DFT results

compound	space group	case	functional	remark	result	lab value
monoclinic Co2AgPd	P21/m	-	PBEsol	without LO-TO splitting	highest optical phonon frequency at Γ 286 cm⁻¹	-
trigonal Ba2NiPtO6	P3m1	-	LDA+U	doubtful	reciprocal of the direction-averaged inverse hole effective mass 2.137 m_e	-
LuNiSi	I41md	-	r2SCAN	-	C33 221.6 GPa; C44 55.52 GPa; Poisson's ratio (Hill) 0.302; longitudinal wave velocity of the polycrystalline aggregate 4.848 km/s; transverse elastic wave velocity in the polycrystal 2.583 km/s; θ_D from the mean sound velocity 333.9 K	-
Al3B3N3SbP2	P31m	-	PET-OMat-S (machine-learned potential)	-	V/N 12.5 Å³ per atom	-
cubic HfMnIrGe	F-43m	-	RPA@r2SCAN	-	E_f -0.47 eV atom⁻¹	-
tetragonal YAg2In2	I4/mmm	-	revTPSS	-	V/N 22.5 Å³ per atom	-
Zr6MnSn2	P-62m	at 2 GPa	r2SCAN	-	N(E) within ~0.2 eV of E_F 1.026 states/eV per atom	-
trigonal ordered W0.5Mo0.5Se0.75Te1.25	P3m1	under biaxial strain of -1.5% in the (0001) plane	r2SCAN+rVV10	-	m_e* 0.51 m_e	-
triclinic C4H8N3O4As	P1	-	rVV10	-	K_0 21 GPa	-
trigonal Fe2Ga	P-3m1	-	PBEsol	-	N(E) within ~0.2 eV of E_F 0.548 states/eV per atom; mean Fermi speed 4.691 10⁵ m/s; spin polarization around the Fermi energy -29.34 %; G_H 61.71 GPa; Young's modulus (Voigt–Reuss–Hill average) 165.9 GPa; C11 318.3 GPa	-
cubic PtZn7	Fm-3m	-	HSE06	-	N(E) within ~0.2 eV of E_F 0.183 states/eV per atom	-
trigonal ScNb3C2P2	P3m1	uniaxial [1-100] strain of -0.5%	PBEsol	-	V/N 13.6 Å³ per atom	-
tetragonal Ti2Fe2RhCuAl2	P-4m2	-	HSE06	doubtful: it includes the strain energy of another functional's geometry	E_f -0.36 eV atom⁻¹	-
hexagonal TiIrGe	P-6m2	-	HSE06	-	K_0 220 GPa	-
rhombohedral ZnInAsTe	R3m	-	PBEsol	-	V/N 28.2 Å³ per atom	-
monoclinic Y2NiCu	P21/m	-	r2SCAN	-	density 6.003 g/cm³; average nearest-neighbour interatomic distance 2.722 Å; lattice parameter along the a axis 5.432 Å; b-axis length 4.354 Å; unit cell dimension c 7.482 Å; conventional unit cell angle β 110.3 °	-
cubic ordered Na0.25Li0.75TaO3	Im-3	-	r2SCAN	-	E_f -2.96 eV atom⁻¹	-
triclinic ordered CdS0.4Se0.4Te0.2	P-1	-	r2SCAN	-	V/N 23.0 Å³ per atom	-
orthorhombic ordered Cd0.25Hg0.75S0.5Te0.25Se0.25	Imm2	Imm2 ordering, 100% unlike pairs	HSE06	-	calculated bandgap energy 0.31 eV	-
CsUAuTe3	Cmcm	-	HSE06	-	largest local magnetic moment (spin contribution) 2.050 μB	-
Rh4Ni	R-3m	-	PET-OMat-S (machine-learned potential)	-	lowest optical-branch frequency at the BZ center (negative for an imaginary mode) 77.35 cm⁻¹	-
orthorhombic Al5As3Se3	Pmm2	under 1 GPa	mBJ	doubtful	m_e* 0.38 m_e	-
rhombohedral LiUO3	R-3c	-	PBEsol	without LO-TO splitting	highest optical phonon frequency at Γ 709 cm⁻¹	-
orthorhombic BiNSe2F6	Cmmm	-	r2SCAN+D3(BJ)	doubtful: two programs disagree under rev-vdW-DF2	reciprocal of the direction-averaged inverse hole effective mass 0.427 m_e	-
rhombohedral Co4PtRh3	R3m	-	MACE-MPA-0 (machine-learned potential)	-	K_0 230 GPa	-
Au3Sn4	R-3m	-	SevenNet-l3i5 (machine-learned potential)	without LO-TO splitting	highest optical phonon frequency at Γ 121 cm⁻¹	-
monoclinic Ag9Zn2	C2/m	-	PBEsol	-	E_f -0.03 eV atom⁻¹	-
C2ZnN2Te2	C2/m	at 0.5 GPa	r2SCAN+D3(BJ)	-	V/N 21.9 Å³ per atom	-
Ga2PAs	Cm	+1% biaxial strain in the (010) plane	BLYP	-	calculated min. direct gap 0.782 eV	GaP0.5As0.5 (alloy, F-43m): smallest direct gap 2.04 eV (polycrystal, 1e+17 carriers per cm³, 300 K, electroreflectance)
monoclinic C3H3BrN2O3	P21/m	under biaxial strain of +1% in the (100) plane	HSE06+D3	-	calculated min. direct gap 4.329 eV; strain energy 0.043 meV atom⁻¹; avg. in-plane stress (+ = tension) 0.206 GPa	-
hexagonal Mn2Co3Si	P63/mmc	-	r2SCAN	-	total magnetic moment per atom 2.06 μB/atom	-
TaB2	R-3m	-	HSE06	-	calculated bandgap energy 0.00 eV	TaB2 (phase not stated): band gap 0 eV (metallic, no gap)